rock-salt LaP [Fm-3m], +2.4% biaxial strain in the (001) plane by RPBE (remark: without LO-TO splitting) => ω<sub>max</sub>(Γ) 176 1/cm
tetragonal ordered Si<sub>0.5</sub>Ge<sub>0.5</sub>O<sub>2</sub> [I4<sub>1</sub>md], +2% strain along the [001] axis, no transverse cell relaxation by PBEsol (remark: without LO-TO splitting) => ω<sub>max</sub>(Γ) 856 1/cm
BiSb3SeTe5 [Cm] by PBE+D3(BJ) => a-axis length 15.14 angstrom, b lattice parameter 4.215 angstrom, c 9.614 angstrom, density 7.012 g/cm3, mean NN distance 2.866 angstrom, conventional-cell β 94.71 deg
MgZn4O5 [Cm] by rigid-ion Morse (force field) => G<sub>Hill</sub> 36.29 GPa, aggregate Young's modulus Y (VRH) 100.5 GPa
BaCaTi2O6 [P-6m2] by MACE-MPA-0 (machine-learned potential) => lowest ω<sub>opt</sub>(Γ) (< 0 if imaginary) -197.5 1/cm
monoclinic ordered CoGe<sub>1.75</sub>Si<sub>0.25</sub> [C2], under uniaxial strain of -1.5% in the [100] direction by RPBE => mean density of states in a window of roughly ±0.4 eV centred on E<sub>F</sub> 0.419 states/eV per atom
tin(II) sulfate, 2D form, -1% in-plane biaxial strain by PBEsol => mean NN distance 1.602 angstrom, geometric thickness (center to center of the outermost atoms) 4.916 angstrom, shortest Sn–neighbor distance in the first coordination shell 2.173 angstrom, maximum distance from Sn to its first-shell neighbors 2.184 angstrom
LiI [Fm-3m] by SCAN => calculated minimum direct band gap 5.098 eV [expt.: band gap 6.1 eV (NaCl structure)]
In3Ga2AlP6 [Cm], +2% uniaxial strain along [100] by r²SCAN => orientationally averaged effective hole mass (harmonic average) 0.233 m0, strain energy 3.650 meV atom⁻¹, applied uniaxial stress (σ > 0 for tension) 2.615 GPa
titanium(III) bromide, 2D form, +1.5% uniaxial strain along the shortest lattice vector, other dimensions fixed by PBE => mean density of states in a window of roughly ±0.2 eV centred on E<sub>F</sub> 0.530 states/eV per atom, spin polarization near the Fermi level 99.98 %, largest on-site spin moment 0.747 μB, strain energy 0.963 meV atom⁻¹, uniaxial stress (tension positive) 0.353 N/m
monoclinic AlCuAg [C2/m], (001) in-plane biaxial strain of +3% by PBEsol+D3(BJ) => mean density of states in a window of roughly ±0.2 eV centred on E<sub>F</sub> 0.240 states/eV per atom
monoclinic PdPtTi<sub>2</sub>Si<sub>4</sub> [Pm] by TPSS => E<sub>f</sub> -0.51 eV atom⁻¹
tetragonal ordered Hf<sub>0.25</sub>Ti<sub>0.25</sub>Zr<sub>0.5</sub>O<sub>2</sub> [I-42m], (100) biaxial strain, ε<sub>∥</sub> = +3%, ε<sub>⊥</sub> = 0 by PET-OMAD-S+D3(BJ) (machine-learned potential) => strain energy 25.70 meV atom⁻¹, average in-plane stress (σ<sub>xx</sub> + σ<sub>yy</sub>)/2 (tensile > 0) 11.84 GPa
tetragonal La<sub>2</sub>CH<sub>2</sub> [I-4m2], at a pressure of 4 GPa by r²SCAN => volumetric change -10.95 %
BN, sheet by MS2 (remark: without LO-TO splitting) => ω<sub>max</sub>(Γ) 1386 1/cm
Ru2Co [P-62m] by vdW-DF (remark: doubtful: it includes the strain energy of another functional's geometry) => E<sub>f</sub> 0.18 eV atom⁻¹